- zinc-blende gallium monoarsenide, P_i, defect charge of -1: HSE06 (remark: from a small supercell, whose images affect the defect strongly) distance from P to As (the nearest As) 2.26 Å, stretching force constant between P and As (the nearest As) 10.9 eV/Å², distance from P to Ga (the nearest Ga) 2.26 Å, stretching force constant between P and Ga (the nearest Ga) 10.0 eV/Å², distance from P to Ga (the 2nd nearest Ga) 2.31 Å, stretching force constant between P and Ga (the 2nd nearest Ga) 8.5 eV/Å²